| Formula | Space group | Case | Method | Remark | Result |
|---|---|---|---|---|---|
| MnGa2SbO8 | Cmmm | Si substituting for Ga, 1 in 4 | r2SCAN | doubtful: the average over energy may be far from the value at the Fermi level itself, and can even change the other way | density of states within about 0.4 eV of the Fermi energy 0.197 states/eV per atom |
| LiS<sub>2</sub>Y(0 0 1) surface | I4<sub>1</sub>/amd, tetragonal | slab thickness = 11.0 Å | r2SCAN | - | calculated minimum direct energy gap 2.537 eV |
| C<sub>8</sub>Ta<sub>5</sub>Zr<sub>3</sub> | C2/m, monoclinic | Va<sub>Ta</sub><sup>×</sup> (site 1 of 3), 48 atoms/cell | HSE06 | - | density of states within about 0.4 eV of the Fermi energy 0.210 states/eV per atom |
| LaNi<sub>10</sub>Sc | Pmmm, orthorhombic | Va<sub>Ni</sub><sup>×</sup> (site 5 of 5), 24 atoms/cell | PBEsol | - | density of states within about 0.4 eV of the Fermi energy 1.229 states/eV per atom; spin polarisation near the Fermi level -25.69 %; total spin magnetic moment of the cell 4.993 μB; maximum site-projected spin moment 0.406 μB |
| B11 AgTi | P4/nmm, tetragonal | Ni<sub>Ag</sub>, with 6.25% nickel | HSE06 | - | density of states within about 0.4 eV of the Fermi energy 0.306 states/eV per atom |
| Pb<sub>3</sub>SeSnTe<sub>3</sub> | P4mm, tetragonal | Bi<sub>Te</sub> (next to 6 Pb), sublattice concentration 1/12 | r2SCAN | - | calculated maximum gap around the Fermi energy 0.325 eV; calculated HOMO-LUMO gap 0.000 eV |
| Sc2Mn3Zn2Cd2 | Fmm2 | - | r2SCAN | - | mass per unit volume 7.198 g/cm^3; mean NN distance 2.600 Å; unit cell dimension a 4.843 Å; lattice parameter b 13.64 Å; lattice constant c 8.526 Å; Zn–neighbour distance averaged over the 13 closest atoms 2.925 Å |
| Ag<sub>7</sub>AuCu | Cm, monoclinic | - | r2SCAN | - | density of states within about 0.4 eV of the Fermi energy 0.254 states/eV per atom; enthalpy of mixing ΔH<sub>mix</sub> from the C2/m end members Ag<sub>7</sub>Cu<sub>2</sub> and Ag<sub>7</sub>Au<sub>2</sub> 0.418 meV per atom |
| Sr2AlInBi4 | Pmma | - | TM | doubtful: it includes the strain energy of another functional's geometry | formation enthalpy -0.40 eV per atom |
| SrRh2P2 | P3221 | Ru substituting for Rh (site 2 of 2), 1 in 12 | r2SCAN | - | substitution energy 0.48 eV |
| MgFeIr2 | Fm-3m | - | PBEsol | - | magnetization M 1.02 μB per atom |
| AlInMg | P4/nmm, tetragonal | - | r2SCAN+rVV10 | - | density of states within about 0.2 eV of the Fermi energy 0.447 states/eV per atom |
| lanthanum diselenide | Pma2, orthorhombic | As<sub>Se</sub> (site 4 of 4), sublattice concentration 1/16 | TASK | doubtful | total spin magnetic moment of the cell 0.332 μB; maximum site-projected spin moment 0.050 μB |
| Mg4CdTe5 | R3m | - | PBEsol | - | θ<sub>D</sub>^el 176.3 K |
| FeMn<sub>2</sub>Ni<sub>2</sub>Pd(1 1 0) surface | P4mm, tetragonal | slab thickness = 5.8 Å | r2SCAN | - | mean NN distance 2.463 Å; distance between the top and bottom atomic planes of the slab 4.220 Å; smallest interatomic separation 2.364 Å |
| chalcopyrite AgGaS2 | I-42d | (110) surface, 4.0 Å film | PBEsol | - | mean NN distance 2.264 Å; distance between the top and bottom atomic planes of the slab 3.078 Å; smallest interatomic separation 2.206 Å |
| GaScY(0 0 1) surface | Pnma, orthorhombic | slab thickness = 8.2 Å | r2SCAN | - | mean NN distance 2.834 Å; distance between the top and bottom atomic planes of the slab 6.694 Å; smallest interatomic separation 2.746 Å |
| CaCl<sub>6</sub>CsSb(11-20) surface | P312, trigonal | slab thickness = 3.5 Å | BLYP | doubtful: it includes the strain energy of another functional's geometry | surface energy γ 0.13 J/m2 |
| In<sub>2</sub>MgO<sub>6</sub>V | R3, rhombohedral | neutral vanadium-on-Mg antisite defect, 40-atom supercell, referenced to the pure elements | N12 | doubtful: it includes the strain energy of another functional's geometry | defect formation enthalpy ΔH<sub>f</sub> 1.23 eV |
| CdPb<sub>2</sub>S<sub>6</sub>Sn<sub>3</sub> | P-1, triclinic | Al<sub>Cd</sub>, sublattice concentration 1/4 | LDA | doubtful: it includes the strain energy of another functional's geometry | substitution energy -0.65 eV |
| Co<sub>4</sub>CuFePdPt<sub>5</sub> | Pm, monoclinic | - | r2SCAN+rVV10 | doubtful: it includes the strain energy of another functional's geometry | enthalpy of mixing ΔH<sub>mix</sub> from the Pmm2 end members FeCo<sub>4</sub>Pt<sub>6</sub>Cu and FeCo<sub>4</sub>Pd<sub>6</sub>Cu -4.490 meV per atom |
| Al<sub>6</sub>RhZn<sub>2</sub> | P-62m, hexagonal | - | MACE-MPA-0 (machine-learned potential) | - | volume per atom 15.5 Å3/atom |
| Sb4STe5 | - | As substituting for Te (site 3 of 3) in a sheet, 1 in 10 | HSE06 | - | work function φ 4.94 eV |
| Cs<sub>4</sub>O<sub>4</sub>Rh(0 1 0) surface | C2/m, monoclinic | slab thickness = 6.6 Å | HISS | - | calculated energy gap 2.64 eV |
| Fe<sub>3</sub>Hf<sub>2</sub>Mo | R-3m, rhombohedral | Fe<sub>Hf</sub><sup>×</sup>, 24 atoms/cell | HSE06 | not the ground state | density of states within about 0.4 eV of the Fermi energy 0.381 states/eV per atom; spin polarisation near the Fermi level 29.85 %; total spin magnetic moment of the cell 28.3 μB; maximum site-projected spin moment 3.355 μB |
| Li2In2STe3 | C2 | neutral S-on-Te antisite (site 1 of 2), 32-atom cell, from the pure elements | r2SCAN+D3(BJ) | doubtful: it includes the strain energy of another functional's geometry | defect formation enthalpy ΔH<sub>f</sub> -0.55 eV |
| MoNb<sub>7</sub> | P4/mmm, tetragonal | Va<sub>Nb</sub><sup>×</sup> (site 3 of 4), 32 atoms/cell | r2SCAN | - | density of states within about 0.4 eV of the Fermi energy 1.174 states/eV per atom |
| In<sub>5</sub>S<sub>2</sub>SeTe<sub>2</sub>(11-20) surface | R-3m, rhombohedral | slab thickness = 6.2 Å | PET-OMAD-S (machine-learned potential) | - | surface energy γ 0.33 J/m2 |
| manganese diantimonide(1 1 1) surface | Pa-3, cubic | slab thickness = 3.7 Å | r2SCAN | - | magnetization M 0.98 μB per atom |
| Ga<sub>3</sub>InLa<sub>4</sub>O<sub>12</sub> | P-1, triclinic | - | r2SCAN | - | enthalpy of mixing ΔH<sub>mix</sub> from the Pnma end members LaInO<sub>3</sub> and LaGaO<sub>3</sub> 18.12 meV per atom |
| LiCo6Ge6 | P6/mmm | (10-11) surface, 3.7 Å film | PBEsol | - | density of states within about 0.2 eV of the Fermi energy 1.055 states/eV per atom |
| Sr2AlTe4 | P21/m | - | HSE06 | - | density of states within about 0.4 eV of the Fermi energy 0.048 states/eV per atom |